Calculated properties

With PBEsol ΔSCF on r²SCAN+rVV10 geometries, we obtain for a surface In atom (bonded to 5 O, and to O of the adsorbate; 0.8 Å below the adsorbate-free surface's top heavy atom; one of 2 alike) beside intact adsorbed HCOOH on clean bixbyite In$_{2}$O$_{3}$(111) surface (surface coverage 0.56 nm⁻²) (remark: at best metastable, as a reacted form is lower; a bond of the surface opens) an In 3d5/2 CLS relative to the substrate component of -0.22 eV.
With HSE06 ΔSCF on r²SCAN+rVV10 geometries, we obtain for a surface In atom (bonded to 3 P, and to Cl of the adsorbate; 0.2 Å below the adsorbate-free surface's top heavy atom) beside reacted SiH2Cl2 (split into ClH2Si (on P) and Cl (on In)) on bare InP(110) (coverage 0.68 per nm²) (remark: its lab check passed, but had no case like this; other products may be lower) an In 3d5/2 CLS relative to the substrate component of 0.09 eV.
With PBEsol ΔSCF on r²SCAN+rVV10 geometries, we obtain for an In atom (in CH3In; bonded to C, and to 2 N of the surface) of reacted InMe3 (split into CH3In (on N) and 2 × CH3 (on Si)) on clean β-Si$_{3}$N$_{4}$(10$\bar{1}$0) slab (surface coverage 0.76 nm⁻²) (remark: not checked against measurements; other products may be lower) a ΔCEBE(In 3d5/2) relative to In bonded to 3 C in gas-phase InMe3 of 0.86 eV.